Computed values

Hf0.5Zr0.5O2 in space group Pca2₁ (No. 29) ((101)-oriented film, ε = -3% (biaxial), one Hf16Zr16O64 special quasirandom structure, monodomain, x1 along the long cell axis, x3 along P referenced to fluorite) was studied in r²SCAN (remark: not checked against measurements), where its effective thin-film piezoelectric coefficient d33,f (substrate-clamped, along the surface normal) equals -8.29 pm/V.
The (021) surface of ZrSi2 (Cmcm) (outer planes as cut: Zr/Si/Si/Si at depths of 0.0/0.7/1.0/2.0 Å, axes: 3.7 × 14.8 × 3.7 Å) was studied in r2SCAN+rVV10//rev-vdW-DF2 (remark: not checked against measurements), where its surface energy γ equals 2.55 J m⁻².
H3O⁺-mediated Si–N hydrolysis in the SiN_x cluster model Si(NH2)3-NHSi(NH2)3 in aqueous acid (with 3 extra explicit water molecules and 1 M etchant, via an associative route) was studied in LC-ωPBE-D3(BJ)/SMD//B3LYP-D4 (remark: this method missed its lab check; probably overstates the barrier, as another protonated group would leave first; another path, with a much lower barrier, may be taken instead; ωB97M-V's Si-N barriers are far below those from measured etch rates), where its ΔG‡ at 25 °C (maximum rise in G from the reactants or any prior minimum) equals 56.3 kJ/mol and its log10 of the per-bond transition state theory rate in s⁻¹ at 25 °C in 1 M etchant equals 2.9.
Al-doped Ge (Fd-3m, 6.8×10²⁰ cm⁻³, 1.56 at.% substitutional Al) (neutral dopants on a regular lattice, r2SCAN cell of the dopant-free crystal, SOC off, L valley used for the CBM) was studied in r²SCAN (remark: not checked against measurements), where its number of mobile holes per impurity atom equals 1.
Within ωB97X-D3(BJ), gaseous WH6⁻ (doublet, anion of: tungsten hexahydride) is found to have a Hirshfeld charge of the tungsten atom of 0.02 e, a lowest net atomic charge on H from Hirshfeld population analysis of -0.20 e, a most positive Hirshfeld charge on a single H atom of -0.16 e, an unpaired spin population on tungsten from Hirshfeld analysis of 0.94, a lowest Hirshfeld spin population on a single H atom of 0.00 and a highest hydrogen atomic spin population (Hirshfeld) of 0.02.
Within PBE0-D3(BJ)/SMD//B3LYP-D4, the aqueous-phase reaction between H2O and Ge(GeH3)4 forming GeH4 and Ge(OH)(GeH3)3 (non-ionized species at 1 mol·L⁻¹ in pure water, solvent not modeled explicitly) (remark: checked against only a few measurements) is found to have a free-energy change ΔG from reactants to products at 25 °C of 34.6 kJ/mol.
ligand dissociation Co(CH3N(CH3)CH2CHN(CH3)CH3)* → Co* + CH3N(CH3)CH2CHN(CH3)CH3* on the mixed Al/Co-terminated (110) face of CoAl was studied in harmonic transition-state theory on r2SCAN+rVV10//rev-vdW-DF2 (remark: the same calculation in rev-vdW-DF2 missed its lab check on barriers; the energy of spin polarization is rev-vdW-DF2's; the program warned about an electronic state; may be too high, as its change with spin is borrowed; the slab's lower magnetic state isn't used), where its log10(k_rev/s⁻¹) at 300 °C, per site at unit coverages equals 2.6.
the gas-phase dissociation InMe2(nBu) → InMe(nBu) + CH3 was studied in r2SCAN-D4//ωB97X-D3(BJ) (remark: not checked against measurements), where its 0 K bond dissociation energy equals 2.42 eV.